r2SCAN+rVV10 gives the etch step (*N)2SiF2 + HF(g) → (*N)SiF3 + *NH (HF breaking the Si-N back bond; once the site has reacted with 1 HF) on amorphous Si3N4 with 4.3 F and 4.3 NH per nm² (at the Si that starts bonded to F at 1.58, F at 1.58, N at 1.72 and N at 1.74 Å, whose 1.72 Å bond breaks, 1.16 nm² cell) (remark: this method missed its lab check on barriers; its edge-sharing tetrahedra may be unusually reactive; one patch of a glass that a learned potential made; one site of one small amorphous model; the surface is metastable, as it has a lower form) a ΔE‡ relative to the adsorbed reactants of 1.06 eV, a TS energy relative to isolated reactants of 0.62 eV and a reverse barrier of 1.71 eV.